Calculated properties

thermal ALD growth of Ir on Ir(111) with [(η⁵-C5H4Et)Ir(CO)2] in the first half-cycle and HCOOH in the second, doses: 10 Pa for 2 s then 100 Pa for 10 s, with 5 s purges by a mean-field microkinetic model on optB88-vdW//rev-vdW-DF2 (worse than guessing on published processes) (remark: this model missed its lab check; the precursor already loosens a ligand as it lands; the model has no sink for the precursor's carbon, so any that stays limits growth; unlimited, CVD-like growth from an endless supply of gas, with solid C favoured) → net growth per cycle (GPC) of Ir at 200 °C 0.63 atoms/nm², net growth per cycle (GPC) of Ir at 300 °C 46 atoms/nm², net growth per cycle (GPC) of Ir at 400 °C 310 atoms/nm²